Calculated properties

We ran r2SCAN ΔSCF on r2SCAN+rVV10 geometries on a surface Co atom (bonded to H and 7 Si; 0.5 Å below the adsorbate-free surface's top heavy atom; one of 2 alike) beside reacted trisilylamine (split into H7NSi3 (on Co and Si), H (on Co) and H (on Co and Si)) on clean CoSi2(111) surface with Si–Co–Si trilayer termination (at a coverage of 0.91/nm²) (remark: its lab check passed, but had no case like this; its calibration, in a metal, may not carry over; other products may be lower) and found that its core-level Co 2p3/2 binding energy (from the Fermi level, calibrated to one measured line) is 778.53 eV. When a surface Co atom (bonded to 3 H and 9 Co; level with the surface's top heavy atom; one of 16 alike) of Co(0001), with a full layer of H in fcc hollows is calculated with r2SCAN ΔSCF on r2SCAN+rVV10 geometries (remark: its calibration, in a metal, may not carry over; about the mean of a spin-split line), the core-level Co 2p3/2 binding energy (from the Fermi level, calibrated to one measured line) is 778.36 eV.